Simulation summary

Within r2SCAN, LaTlSSe (P-6m2) is found to have an average electron effective mass of 1.02 m0.
Within HSE06, CaCu2SiO4 (I-42m) (remark: doubtful: it relaxed to a cell whose proportions differ from the given one's by over 8%) is found to have an average electron effective mass of 0.40 m0.
Within mBEEF, Mg2Si2PSb3 (C2) is found to have an average electron effective mass of 0.32 m0.
In2Ga4AlP7 (Imm2) was studied in LDA, where its average electron effective mass equals 0.10 m0.
Within r²SCAN+D3(BJ), SbNSe (P2_1/c) (remark: doubtful: it relaxed to a cell whose proportions differ from the given one's by over 8%) is found to have an average electron effective mass of 0.84 m0.
Within MS-PBEl, CdAlSbS (R3m) is found to have an average electron effective mass of 0.15 m0.
Within SCAN, W2SeSTe2 (P1) (remark: doubtful) is found to have an average electron effective mass of 0.66 m0.
Within MN15-L, KNa2SbS2Se2 (Fmm2) (remark: doubtful) is found to have an average electron effective mass of 0.95 m0.